DFT results

1. MgIrCuZn [Pmmm]: DFT (r2SCAN) states at the Fermi level 0.25 per eV per atom
2. YFeSn3 [Cmmm]: DFT (r2SCAN) mean Bader charge (Y) 1.66 e, mean Bader charge (Fe) -0.31 e, mean Bader charge (Sn) -0.45 e
3. monoclinic Sr2UNpO6 [#14]: r2SCAN+U volume 16.0 Å³ per atom
4. cubic Au3Sb [#221]: DFT (r2SCAN) states at the Fermi level per eV per atom of its element (Au 5d) 0.081, states at the Fermi level per eV per atom of its element (Sb 5s) 0.053, states at the Fermi level per eV per atom of its element (Sb 5p) 0.48
5. Ti4Nb3Al [P4/mmm]: DFT (r2SCAN) resistivity times mean free path along worst axis 14.0 ×10⁻¹⁶ Ω m²
6. triclinic Mg3InBi [#2]: r2SCAN+rVV10 states at Fermi level with spin-orbit coupling 0.36 per eV per atom
7. tetragonal Hf3Zn2In [#123]: DFT (r2SCAN) shear modulus 47.2 GPa, Young's modulus 124 GPa, Poisson ratio 0.32, density 11.4 g/cm³, hydrostatic bulk modulus 113 GPa, universal anisotropy index 1.2
8. monoclinic YNi3Zn9 [#12]: DFT (r2SCAN) colour CIELAB (L*) 81, colour CIELAB (a*) 0.00, colour CIELAB (b*) 2, colour CIELAB (C*) 2